Al2ZnAu8 [#2], (100) facet, 9.0 Å film by r2SCAN+SOC (remark: doubtful: the cells may differ in a second way, such as a distortion that only some of them made, so their differences needn't come from the stated change) => work function 4.7 eV
SnCuSb [#216], (110) facet, 9.1 Å film by DFT-HSE06 => work function 4.5 eV
HfTiMoCo [F-43m], (110) surface, 4.4 Å film by MS-B86bl => work function 4.1 eV
Au2Sb [#194], (11-20) facet, 10.4 Å film by MS-PBEl => work function 4.6 eV
NbPt2 [I4/mmm], (110) surface, 9.6 Å film by DFT-r2SCAN => work function 4.8 eV
Al12Si [#204], (001) facet, 7.6 Å film by DFT-HSE06 => work function 4.1 eV
RuCrMo2N4 [#156], (11-20) facet, 4.2 Å film by r2SCAN+rVV10 => work function 4.3 eV
HfZrAg [P4/mmm], (110) surface, 9.0 Å film by r2SCAN+SOC => work function 3.8 eV
Au4Cu [I4/mmm], (110) surface, 8.1 Å film by r2SCAN+D4 => work function 5.0 eV
Sc4RhAu2Ag [R-3m], (11-20) surface, 9.4 Å film by HSE03 => work function 3.5 eV
Ca4Sr3, (101)-oriented film, about 9 Å thick ({710} on the underlying cubic axes), with Ba for the outermost Ca by DFT-PBEsol => work function 2.5 eV
AgCo2 [#164], (10-10) facet, 6.8 Å film by DFT-HSE06 (remark: doubtful: the cells may be in different spin or electronic states, so their differences needn't come from the stated change) => work function 4.4 eV
Pt2W, (010)-oriented film, about 8 Å thick, with Au for the outermost Pt by DFT-HSE06 => work function 5.1 eV
Al3FeLa3Si2 [#189], (10-10) facet, 18.3 Å film by vdW-DF3-opt1 => work function 3.1 eV
CrB-type YGe [Cmcm], (110) surface, 11.8 Å film by optB88-vdW => work function 2.6 eV
PdSc3O [#140], (100) facet, 9.0 Å film by DFT-HSE06 => work function 2.9 eV
IrFe5 [#123], (110) facet, 7.9 Å film by DFT-PBEsol => work function 5.0 eV
L12 trinickel silicide, (311) facet, 7.3 Å film by DFT-HSE06 => work function 4.7 eV
PdPtMg4Ge2, (11-20)-oriented film, about 9 Å thick, with Zn for the outermost Mg by DFT-HSE06 (remark: doubtful: this k-mesh is coarse for a metal) => work function 4.6 eV
CrV4Ti [#12], (010) facet, 10.4 Å film by DFT-PBEsol => work function 4.7 eV
HgGd [#221], (110) facet, 13.1 Å film by DFT-PBEsol => work function 3.5 eV
Pd3Ca2Sb [#194], (10-10) facet, 14.5 Å film by DFT-PBEsol => work function 3.1 eV
Sn2NbS6, ultrathin sheet by r2SCAN+D3(BJ) => work function 6.1 eV
Sc3RhGa2 [P4/mmm], (110) surface, 9.3 Å film by DFT-PBEsol => work function 3.9 eV